{"formula": "amorphous In-Ga oxide (In:Ga = 3:1)", "case": "In atom (bonded to 5 O; to 6 O without the defect; 2.20 Å from the defect) at an O vacancy (charge 0; the missing O was bonded to 4 In; nearest metals In at 1.5 Å, In at 2.2 Å, In at 2.2 Å, In at 2.5 Å and In at 3.7 Å)", "xc": "r²SCAN", "remark": "not checked against measurements; a learned potential made the glass; with the core hole its sign may differ", "In 1s binding energy shift in the initial-state approximation, relative to the In mean in the pristine film [eV]": 0.44, "initial-state In 1s core-level binding energy shift relative to the same atom in the defect-free structure [eV]": 0.50}
{"formula": "β-Ga2O3", "case": "pair made of Zn on the Ga site and Fe on the Ga site, charge 0, spin 2, on the Ga site with 4 O at a mean 1.84 Å and the Ga site with 6 O at a mean 2.00 Å, about C1 symmetry, nucleus: Fe with 6 O at 1.75 to 2.13 Å, part of the defect and with the most spin", "xc": "DD-PBE0 on HSE06 geometries", "remark": "transition-metal guests' couplings missed their lab check; the orbital term is left out, and may be large", "isotropic ⁵⁷Fe hyperfine coupling constant A_iso [MHz]": -19.1, "axial component T of the ⁵⁷Fe hyperfine tensor (A∥ = a_iso + 2T) [MHz]": -3.69}
{"formula": "TiSi2O6 in the amorphous state", "case": "one CO molecule, site of lowest insertion energy in one supercell, nearest atom of the unperturbed glass 2.5 Å from its center, tightest contact C–Ti 2.41 Å, thermal motion neglected", "xc": "r²SCAN+rVV10", "remark": "a learned potential made the glass; bonds of the glass change; counted from a lower form of the glass", "rigid-host harmonic ω_max of the guest [cm⁻¹]": 2220, "rigid-host harmonic frequency ω of guest mode 2 (in descending order of frequency) [cm⁻¹]": 340, "3rd highest harmonic vibrational wavenumber of the guest in the rigid glass [cm⁻¹]": 260, "4th highest harmonic eigenfrequency of the guest with the glass immobilised [cm⁻¹]": 190, "5th highest harmonic eigenfrequency of the guest with the glass immobilised [cm⁻¹]": 170, "6th highest harmonic eigenfrequency of the guest with the glass immobilised [cm⁻¹]": 80}
{"formula": "CH3OH* → CH2OH* + H* on Cp-precovered Ru(0001) (1.3 Cp/nm²)", "case": "periodic surface cell of 1.59 square nanometres", "xc": "RPBE//rev-vdW-DF2", "remark": "not checked against measurements", "surface reaction energy ΔE, each adsorbate in its own cell [eV]": 0.04}
{"formula": "hexagonal La2O3(0001) hydroxylated to 10.0 OH groups per nm²", "case": "band of the bend of OH bonded to Hf and La (mixed with the bend of OH bonded to three La; one mode per cell) at the reacting site after the step O-HfCl3* + H2O → O-HfCl2(OH)* + HCl (earlier: HfCl4 binds at O-H and loses Cl as HCl), slab model with a cell area of 1.2 nm²", "xc": "r²SCAN+rVV10", "remark": "one of several forms of this termination; the product may have lower forms; less sure, as it couples to atoms that were held", "proportion of the band due to the named motion [%]": 67}
{"formula": "Mg/Mo co-doped zinc-blende GaN (12.5% Mg and 4.17% Mo, as fractions of cation sites)", "case": "fully relaxed, single Ga40Mg6Mo2N48 SQS", "xc": "GGA-PBEsol", "remark": "not checked against measurements", "cell length a [Å]": 4.538}
{"formula": "the reaction Mo(C6H6)(CO)3* → Mo(CO)3* + C6H6* on Mo(110) precovered with 11.4 H per nm²", "case": "1.75 nm² cell", "xc": "optB88-vdW//rev-vdW-DF2", "remark": "the same calculation in rev-vdW-DF2 missed its lab check on clean surfaces' barriers; the surface itself rearranges; only an estimate, as no saddle converged; the clean surface's value is doubtful", "transition-state destabilisation relative to the clean surface, both energies referenced to the gas (positive = less stable) [eV]": 4.00}
{"formula": "gaseous BiF", "case": "name: bismuth monofluoride", "xc": "binary-encounter-Bethe (BEB) theory on Hartree-Fock orbitals with an ωB97M-V threshold", "remark": "this method missed its lab check", "maximum total EI cross section [Å²]": 5.55}